Computed values

PBE0-D3(BJ)//ωB97X-D3(BJ) predicts that the gas-phase dissociation Hf(NMe2)3(NEtMe) → Hf(NMe2)3 + NEtMe (remark: not checked against measurements) has a bond dissociation energy D_0 of 3.95 eV. B2GP-PLYP-D3(BJ)//ωB97X-D3(BJ) predicts that the dissociation of SiOI2 into SiI2 and O in the gas phase (remark: not checked against measurements) has a bond dissociation energy D_0 of 5.51 eV. r2SCAN-D4//ωB97X-D3(BJ) gives the dissociation of RhOCl2 into RhOCl and Cl in the gas phase (remark: not checked against measurements) a bond dissociation energy D_0 of 3.21 eV. r2SCAN-D4//ωB97X-D3(BJ) predicts that the gas-phase dissociation GeCl4(NH3) → GeCl4 + NH3 (remark: not checked against measurements) has a bond dissociation energy D_0 of 0.17 eV. PBE0-D3(BJ)//ωB97X-D3(BJ) gives the gas-phase dissociation AlH3(NHMe2) → AlH2(NHMe2) + H (remark: not checked against measurements) a bond dissociation energy D_0 of 3.53 eV. r2SCAN-D4//ωB97X-D3(BJ) predicts that the gas-phase dissociation CuF(dmap) → CuF + dmap (dmap: 1-dimethylamino-2-propoxo) (remark: not checked against measurements) has a bond dissociation energy D_0 of 3.59 eV. CCSD(T)//ωB97X-D3(BJ) predicts that the gas-phase dissociation AlH3(NCMe) → AlH3 + MeCN (NCMe: acetonitrile) (remark: not checked against measurements) has a bond dissociation energy D_0 of 0.86 eV. ωB97M-V//ωB97X-D3(BJ) predicts that the reaction FeBr(CO)(g) → FeBr(g) + CO(g) (remark: not checked against measurements; a ground state's spin is unsure) has a bond dissociation energy D_0 of 1.60 eV. CCSD(T)//ωB97X-D3(BJ) predicts that the gas-phase dissociation P(OMe) → P + OCH3 (remark: not checked against measurements) has a bond dissociation energy D_0 of 3.20 eV. CCSD(T)//ωB97X-D3(BJ) predicts that the gas-phase dissociation C6H6 → Ph + H (parent molecule: benzene) (remark: not checked against measurements) has a bond dissociation energy D_0 of 4.80 eV. r2SCAN-D4//ωB97X-D3(BJ) gives the dissociation of TeF5 into TeF4 and F in the gas phase (remark: not checked against measurements) a bond dissociation energy D_0 of 1.97 eV. B2GP-PLYP-D3(BJ)//ωB97X-D3(BJ) predicts that the reaction MoO2(OH)(g) → MoO2(g) + OH(g) (remark: not checked against measurements) has a bond dissociation energy D_0 of 4.91 eV. CCSD(T)//ωB97X-D3(BJ) predicts that the reaction GaH2(AsH3)(g) → GaH2(g) + AsH3(g) (remark: not checked against measurements) has a bond dissociation energy D_0 of 0.34 eV. ωB97M-V//ωB97X-D3(BJ) gives the gas-phase dissociation TiH3Cl → TiH3 + Cl (remark: not checked against measurements) a bond dissociation energy D_0 of 4.33 eV. B2GP-PLYP-D3(BJ)//ωB97X-D3(BJ) gives the gas-phase dissociation CHI3 → CHI2 + I (remark: not checked against measurements) a bond dissociation energy D_0 of 1.93 eV. r2SCAN-D4//ωB97X-D3(BJ) predicts that the gas-phase dissociation SbHMe → SbMe + H (remark: not checked against measurements) has a bond dissociation energy D_0 of 2.59 eV. PBE0-D3(BJ)//ωB97X-D3(BJ) gives the dissociation of SnH3F into SnH2F and H in the gas phase (remark: not checked against measurements) a bond dissociation energy D_0 of 3.06 eV. r2SCAN-D4//ωB97X-D3(BJ) predicts that the gas-phase dissociation Nb(NtBu) → Nb + NtBu (remark: not checked against measurements) has a bond dissociation energy D_0 of 5.08 eV. B2GP-PLYP-D3(BJ)//ωB97X-D3(BJ) predicts that the dissociation of V(O)H3 into V(O)H2 and H in the gas phase (remark: not checked against measurements) has a bond dissociation energy D_0 of 2.33 eV. ωB97M-V//ωB97X-D3(BJ) gives the gas-phase dissociation Nb(O)H → NbO + H (remark: not checked against measurements) a bond dissociation energy D_0 of 2.78 eV. CCSD(T)//ωB97X-D3(BJ) predicts that the gas-phase dissociation HNEtMe → C2H5 + NHMe (parent molecule: ethylmethylamine) (remark: not checked against measurements) has a bond dissociation energy D_0 of 3.46 eV. r2SCAN-D4//ωB97X-D3(BJ) predicts that the gas-phase dissociation Ta(NEt)H3 → Ta(NEt)H2 + H (remark: not checked against measurements) has a bond dissociation energy D_0 of 3.33 eV. B2GP-PLYP-D3(BJ)//ωB97X-D3(BJ) predicts that the Fe + F dissociation channel of the isolated FeF molecule (remark: not checked against measurements; a ground state's spin is unsure) has a bond dissociation energy D_0 of 4.59 eV. CCSD(T)//ωB97X-D3(BJ) gives the gas-phase dissociation Te(NMe2)2 → Te(NMe2) + NMe2 (remark: not checked against measurements) a bond dissociation energy D_0 of 1.85 eV.